| formula | method | single-axis share of the spin texture at the conduction band minimum in r²SCAN [%] | overall uniaxial spin fraction at the conduction band minimum in r²SCAN [%] | valley splitting Δ$_v$ of the valence band edge at the r²SCAN level [meV] |
|---|---|---|---|---|
| half-Heusler ZrPdSn | r2SCAN with spin-orbit coupling | 50 | 33 | 0.000 |